Crystal; Symmetry; Case; Theory; Remark; Result
LiNiCuSi; F-43m; (331)-oriented surface, ISPIN = 1; r²SCAN; -; γ_surf 1.3 J/m^2
Ti3CdTlB4; P3m1; -; r²SCAN; -; "ρ 7.41 g/cm³; atomisation energy per atom 5.36 eV per atom; N(EF) 0.502 per eV per atom"
magnesium gallium selenide; P2/m; -; G₀W₀@r²SCAN (with r²SCAN's spin-orbit coupling added); -; "calculated direct bandgap Eg,dir (G0W0 with SOC) 2.73 eV; calculated ΔEg (direct minus fundamental, SOC-corrected G0W0) 0.08 eV"
MnPd8Cu2; C2/m; (51-1)-oriented surface; r²SCAN; on (51−1), S next to Mn and Pd, H to Cu and Pd; H2S dissociated-state energy with the fragments next to each other (r2SCAN meta-GGA) -1.68 eV
VP2O6; C2/c; -; r²SCAN; -; "maximum on-site magnetic moment 2.20 μ_B; net magnetization 0.00 T; energy gain of the FM state over the most stable alternative spin configuration -79 meV per magnetic atom"
ZrZnGe; Pnma; -; r²SCAN; -; calculated band gap 0.0 eV
Ni4Al3Ge; R3; -; r²SCAN; -; ΔHf -0.5 eV per atom
palladium monoselenide; P42/m; -; r²SCAN; -; magnetic moment per atom 0.0 μB per atom
Ba4LaSbSe4; I4/m; -; r²SCANh; -; "calculated minimum direct band gap 1.52 eV; calculated band gap in the presence of spin-orbit coupling 1.41 eV; ρ 5.13 g/cm³; E_hull (compound itself excluded from the hull) 52 meV per atom"
Pt2InS3; P-3m1; -; HSE; -; ΔHf -0.5 eV per atom
Tl2Zr4Te5; R3m; ISPIN = 1; r²SCAN+rVV10; -; ΔHf -0.8 eV per atom
Sc2Hf5Nb3C10; R-3m; -; r²SCAN; -; bulk modulus B 247 GPa
GaZr2SbSe2; P-4m2; (001)-oriented surface; r²SCAN; -; work function 4.7 eV
Ca2YTh3Sb6; C2/m; -; r²SCAN; -; "shear elastic modulus 35 GPa; Young's modulus of elasticity 88 GPa"
RbGa3O5; Pbcm; -; derived from the study of a defect (r²SCAN, against HSE06's band edges), and from the study of self-trapping (r²SCAN, with the carrier's self-interaction removed); -; hole-to-proton replacement energy -1.46 eV
Sc2MgN; R-3m; (01-18) surface; r²SCAN; -; work function 3.2 eV